DFT (r2SCAN) run on HgZn3S3Te (Cm) finished: lattice constant a = 15.05 Å, lattice parameter b = 3.991 Å, c = 6.933 Å
DFT (r2SCAN) run on ZrRh5P (#123) finished: lattice constant a = 3.907 Å, c = 6.739 Å
DFT (r2SCAN) run on MgYAg6 (#12), yttrium-site lutetium (LuY), sublattice concentration 1/4 finished: lattice constant a = 9.431 Å, lattice parameter b = 4.191 Å, c = 8.434 Å, average distance from the impurity site to the 12 nearest atoms = 2.996 Å, ΔV_atom/V_atom = -0.591 %
r²SCAN+rVV10 run on MoSeTe (#44), selenium-site arsenic (AsSe) (site 2 of 2), sublattice concentration 1/8 finished: lattice constant a = 3.434 Å, lattice parameter b = 27.07 Å, c = 5.927 Å, average distance from the impurity site to the 3 nearest atoms = 2.519 Å, ΔV_atom/V_atom = -1.235 %
hybrid DFT (HSE06) run on BaMgSiS4 (P21/m), Sb substituting for Mg, 1 in 4 finished: lattice constant a = 6.392 Å, lattice parameter b = 6.819 Å, c = 8.252 Å, average distance from the impurity site to the 5 nearest atoms = 2.912 Å, ΔV_atom/V_atom = 3.274 %
DFT-PBEsol run on CaInVF6 (#149) finished: lattice constant a = 5.662 Å, c = 5.656 Å
rVV10 run on PbCdSn2Se4 (Pm), Sb substituting for Sn (site 2 of 2), 1 in 8 finished: lattice constant a = 4.331 Å, lattice parameter b = 4.300 Å, c = 12.07 Å, average distance from the impurity site to the 6 nearest atoms = 2.994 Å, ΔV_atom/V_atom = -0.259 %
DFT (r2SCAN) run on Nb3Au2 (#139), gold-site iridium (IrAu), 10% Ir substitution finished: lattice constant a = 3.391 Å, c = 15.32 Å, average distance from the impurity site to the 14 nearest atoms = 3.016 Å, ΔV_atom/V_atom = -0.361 %
DFT (r2SCAN) run on Fe5Al8 (I-43m), As substituting for Al (12-fold site), 1 in 16 finished: lattice constant a = 8.803 Å, average distance from the impurity site to the 12 nearest atoms = 2.567 Å, ΔV_atom/V_atom = 0.922 %
hybrid DFT (HSE06) run on TeSeO4 (#46) finished: lattice constant a = 6.729 Å, lattice parameter b = 12.68 Å, c = 4.518 Å, ρ_calc = 4.663 g/cc, mean nearest-neighbour distance = 1.760 Å, average distance from Se to its 3 nearest neighbors = 1.704 Å [measured: TeSeO4 (Cc): density = 4.927 g/cm³ (X-ray diffraction)]
DFT (r2SCAN) run on MoNi5 (#216), molybdenum-site niobium (NbMo), sublattice concentration 1/4 finished: lattice constant a = 6.484 Å, average distance from the impurity site to the 16 nearest atoms = 2.734 Å, ΔV_atom/V_atom = 0.657 %
hybrid DFT (HSE06) run on B3 AlP, phosphorus-site antimony (SbP), sublattice concentration 1/27 finished: lattice constant a = 5.501 Å, average distance from the impurity site to the 4 nearest atoms = 2.564 Å, ΔV_atom/V_atom = 1.356 %